{"compound": "ordered Cs0.75Na0.25Pb", "space_group": "Cmcm", "system": "temperature: 300 K", "method": "r²SCAN", "lattice thermal conductivity [W/(m K)]": 0.18, "isotopically pure lattice thermal conductivity [W/(m K)]": 0.18, "lattice thermal conductivity in 100 nm grains [W/(m K)]": 0.16, "lattice thermal diffusivity [mm²/s]": 0.20, "isochoric heat capacity [MJ/(m³ K)]": 0.90, "heat capacity weighted anharmonic linewidth percent of frequency": 5.5}
{"compound": "ordered Hg0.5Cd0.5S", "space_group": "R3m", "system": "temperature: 300 K", "method": "r²SCAN+rVV10", "lattice thermal conductivity [W/(m K)]": 1.2, "isotopically pure lattice thermal conductivity [W/(m K)]": 1.3, "lattice thermal conductivity in 100 nm grains [W/(m K)]": 1.1, "lattice thermal diffusivity [mm²/s]": 0.82, "isochoric heat capacity [MJ/(m³ K)]": 1.53, "heat capacity weighted anharmonic linewidth percent of frequency": 5.7}
{"compound": "BaMgAsF", "space_group": "P4/nmm", "system": "at 300 K", "method": "r²SCAN", "lattice thermal conductivity (a) [W/(m K)]": 6.4, "lattice thermal conductivity (b) [W/(m K)]": 6.4, "lattice thermal conductivity (c) [W/(m K)]": 2.7}
{"compound": "bismuth disulfide", "space_group": "C2/m", "system": "temperature: 300 K", "method": "r²SCAN+rVV10", "lattice thermal conductivity (a) [W/(m K)]": 1.7, "lattice thermal conductivity (b) [W/(m K)]": 4.0, "lattice thermal conductivity (c) [W/(m K)]": 1.3}
{"compound": "MnGeO3", "space_group": "C2/c", "system": "at 600 K", "method": "r²SCAN+U", "lattice thermal conductivity [W/(m K)]": 2.9, "isotopically pure lattice thermal conductivity [W/(m K)]": 3.0, "lattice thermal conductivity in 100 nm grains [W/(m K)]": 2.4, "lattice thermal diffusivity [mm²/s]": 0.92, "isochoric heat capacity [MJ/(m³ K)]": 3.19, "heat capacity weighted anharmonic linewidth percent of frequency": 4.5}
{"compound": "Hf2RuPdSb2", "space_group": "I-42d", "system": "temperature: 300 K", "method": "r²SCAN", "lattice thermal conductivity (a) [W/(m K)]": 12, "lattice thermal conductivity (b) [W/(m K)]": 12, "lattice thermal conductivity (c) [W/(m K)]": 12}
{"compound": "RhSiTe3", "space_group": "R-3", "system": "temperature: 300 K", "method": "r²SCAN+rVV10", "lattice thermal conductivity (a) [W/(m K)]": 22, "lattice thermal conductivity (b) [W/(m K)]": 22, "lattice thermal conductivity (c) [W/(m K)]": 1.5}
{"compound": "Ni2P5O15", "space_group": "P2/c", "system": "temperature: 300 K", "method": "r²SCAN+U", "remark": "metallic, and in good metals electrons carry most of the heat; the lattice part leaves out scattering by electrons, so may be too high", "lattice thermal conductivity [W/(m K)]": 1.8, "isotopically pure lattice thermal conductivity [W/(m K)]": 1.8, "lattice thermal conductivity in 100 nm grains [W/(m K)]": 1.6, "lattice thermal diffusivity [mm²/s]": 0.80, "isochoric heat capacity [MJ/(m³ K)]": 2.21, "heat capacity weighted anharmonic linewidth percent of frequency": 2.9}
{"compound": "YHf2F11", "space_group": "Ibam", "system": "temperature: 300 K", "method": "r²SCAN", "lattice thermal conductivity [W/(m K)]": 1.4, "isotopically pure lattice thermal conductivity [W/(m K)]": 1.4, "lattice thermal conductivity in 100 nm grains [W/(m K)]": 1.3, "lattice thermal diffusivity [mm²/s]": 0.58, "isochoric heat capacity [MJ/(m³ K)]": 2.43, "heat capacity weighted anharmonic linewidth percent of frequency": 6.9}
{"compound": "PrOBr", "space_group": "P4/nmm", "system": "at 300 K", "method": "r²SCAN+rVV10", "lattice thermal conductivity [W/(m K)]": 5.9, "isotopically pure lattice thermal conductivity [W/(m K)]": 5.9, "lattice thermal conductivity in 100 nm grains [W/(m K)]": 4.7, "lattice thermal diffusivity [mm²/s]": 3.3, "isochoric heat capacity [MJ/(m³ K)]": 1.78, "heat capacity weighted anharmonic linewidth percent of frequency": 1.2}
{"compound": "CuZnGaSe3", "space_group": "Cm", "system": "temperature: 300 K", "method": "r²SCAN", "lattice thermal conductivity [W/(m K)]": 8.1, "isotopically pure lattice thermal conductivity [W/(m K)]": 8.2, "lattice thermal conductivity in 100 nm grains [W/(m K)]": 3.7, "lattice thermal diffusivity [mm²/s]": 4.6, "isochoric heat capacity [MJ/(m³ K)]": 1.77, "heat capacity weighted anharmonic linewidth percent of frequency": 1.8}
{"compound": "Cu2ZnGeSe2S2", "space_group": "Pmn21", "system": "temperature: 300 K", "method": "r²SCAN", "lattice thermal conductivity (a) [W/(m K)]": 6.3, "lattice thermal conductivity (b) [W/(m K)]": 4.7, "lattice thermal conductivity (c) [W/(m K)]": 6.5}
{"compound": "CoSnTeO6", "space_group": "P-31c", "system": "at 600 K", "method": "r²SCAN+U", "lattice thermal conductivity (a) [W/(m K)]": 4.3, "lattice thermal conductivity (b) [W/(m K)]": 4.3, "lattice thermal conductivity (c) [W/(m K)]": 3.2}
{"compound": "Zr3O", "space_group": "R32", "system": "temperature: 600 K", "method": "r²SCAN", "remark": "metallic, and in good metals electrons carry most of the heat; by r2SCAN, their part is 7.2 W/(m K) at 300 K; the lattice part leaves out scattering by electrons, so may be too high", "lattice thermal conductivity (a) [W/(m K)]": 5.2, "lattice thermal conductivity (b) [W/(m K)]": 5.2, "lattice thermal conductivity (c) [W/(m K)]": 6.2}
{"compound": "Y2ZnMnO6", "space_group": "P21/c", "system": "temperature: 600 K", "method": "r²SCAN+U", "lattice thermal conductivity [W/(m K)]": 2.8, "isotopically pure lattice thermal conductivity [W/(m K)]": 2.8, "lattice thermal conductivity in 100 nm grains [W/(m K)]": 2.4, "lattice thermal diffusivity [mm²/s]": 0.79, "isochoric heat capacity [MJ/(m³ K)]": 3.52, "heat capacity weighted anharmonic linewidth percent of frequency": 4.9}
{"compound": "Ca2RhNbO6", "space_group": "P21/c", "system": "temperature: 600 K", "method": "r²SCAN", "lattice thermal conductivity (a) [W/(m K)]": 4.0, "lattice thermal conductivity (b) [W/(m K)]": 3.7, "lattice thermal conductivity (c) [W/(m K)]": 3.9}